First-principles data

According to PBEsol, trigonal Zn2SeTe (P3m1, no. 156) has a formation energy of -0.49 eV/atom.
According to LDA, rhombohedral Mg6PAs3 (R-3m, no. 166) (remark: doubtful: it includes the strain energy of another functional's geometry) has a formation energy of -0.47 eV/atom.
At the PET-OMat-S (machine-learned potential) level, Ti2SiSn (Pmmm) shows a formation energy of -0.29 eV/atom.
According to PBEsol, beta-quartz GeO2 (P6_222, no. 180) has a formation energy of -1.55 eV/atom. Experiment gives GeO2 (quartz type, P3121) a formation enthalpy of -131.7 kcal/mol.
At the PW91 level, orthorhombic GaInAsSb (Pmm2, no. 25) (remark: doubtful: it includes the strain energy of another functional's geometry) shows a formation energy of -0.18 eV/atom.
At the PW91 level, half-Heusler SnAuMg shows a formation energy of -0.47 eV/atom.
According to LDA, monoclinic Sn2Ge2SSe3 (Pm, no. 6) (remark: doubtful: it includes the strain energy of another functional's geometry) has a formation energy of -0.33 eV/atom.
At the PET-OMat-S (machine-learned potential) level, monoclinic MoAs2 (C2/m, no. 12) (relaxed from C2) shows a formation energy of -0.24 eV/atom.
At the PBEsol level, orthorhombic MoTiSi4 (Amm2, no. 38) shows a formation energy of -0.43 eV/atom.
At the r²SCAN level, ScGa3C3 (P-6m2) shows a formation energy of 0.54 eV/atom.
At the LDA level, trigonal Zn2CdO3 (P3m1, no. 156) (remark: doubtful: it includes the strain energy of another functional's geometry) shows a formation energy of -1.55 eV/atom.
According to PBEsol, monoclinic ZnCd6SeTe6 (Cm, no. 8) (remark: doubtful: it includes the strain energy of another functional's geometry) has a formation energy of -0.39 eV/atom.
At the r2SCAN+rVV10 level, orthorhombic TiNbO4 (Pmn2_1, no. 31) (remark: doubtful: it includes the strain energy of another functional's geometry) shows a formation energy of -3.14 eV/atom.
At the PBEsol level, orthorhombic W3HfSi8 (Cmmm, no. 65) shows a formation energy of -0.43 eV/atom.
According to SevenNet-0 (machine-learned potential), orthorhombic Sn2Cu3Ni3 (Pmm2, no. 25) has a formation energy of -0.10 eV/atom.
According to PBE, AuAlO2 (R-3m) has a formation energy of -1.61 eV/atom.
According to r²SCAN, rhombohedral Bi2CuLiS6 (R3, no. 146) (remark: doubtful: it includes the strain energy of another functional's geometry) has a formation energy of -0.23 eV/atom.
At the PET-OMAD-S (machine-learned potential) level, rhombohedral AlTa (R-3m, no. 166) shows a formation energy of -0.09 eV/atom. Experimentally, AlTa (phase not stated) has a formation enthalpy of -19.2 kcal/mol (298 K).
At the AM05 level, Ba3Pb2O7 (I4/mmm) shows a formation energy of -1.89 eV/atom.
According to LDA, hexagonal Sn2Mo (P6_222, no. 180) has a formation energy of 0.10 eV/atom.
At the PBE level, hexagonal ZrSiC2 (P6_3mc, no. 186) shows a formation energy of -0.01 eV/atom.
At the LDA level, CuPt-ordered GaAlAs2 (R3m, no. 160) shows a formation energy of -0.39 eV/atom.
According to PBE, cubic Hf4C3N (Pm-3m, no. 221) (remark: doubtful: it includes the strain energy of another functional's geometry) has a formation energy of -1.25 eV/atom.
At the revPBE level, trigonal RuMoN2 (P3m1, no. 156) (remark: doubtful: it includes the strain energy of another functional's geometry) shows a formation energy of 0.09 eV/atom.